Calculated properties

(0001)-oriented β-Si3N4 with 6.0 NH2 and 6.0 NH surface species per nm², band of the symmetric N-H stretch of hydrogen-bonded NH2 bonded to Ru and Si (one mode per cell) at the reacting site after the step Ru(chd)(CO)3 → Ru(chd)(CO)2* + CO (chd = 1,3-cyclohexadiene), computational cell 1.5 nm² in area by r2SCAN+rVV10 (remark: not checked against measurements; the product may have lower forms) => infrared intensity I⊥ (per cell, field perpendicular to the surface plane) 12 km/mol
a-InGaO (In:Ga = 1:1), In atom (bonded to 5 O; 3.64 Å from the defect) at an O vacancy with one H 2.4 Å away (charge -1; as H on metal; the missing O was bonded to 1 In and 2 Ga; the metals nearest to the vacant site are Ga at 1.3 Å, In at 1.9 Å, Ga at 2.2 Å, Ga at 3.6 Å and In at 3.6 Å) by HSE06 on r2SCAN geometries (remark: such values missed their lab check, which had only other elements; a learned potential made the glass; metals trap two of the electrons, and in HSE06 such forms are almost never as stable as charge +1) => quadrupole coupling constant C_Q of ¹¹⁵In -239 MHz
ferroelectric orthorhombic O2Zr, Zn on the Zr site (Zn_Zr) by G0W0 from r2SCAN + r2SCAN relaxation energies (remark: the host's gap may be too narrow; the carriers probably lie mostly on the host's atoms; not converged with the cell's size; not checked against measurements) => (2-/0) CTL above the VBM 1.24 eV
ZrSiO4 in I41/amd, interstitial Ta by HSE06 (remark: a lower state may be missing; a charge may not be stable; this method missed its lab check on levels) => PL FWHM (300 K, electron capture, initial charge +4) 0.67 eV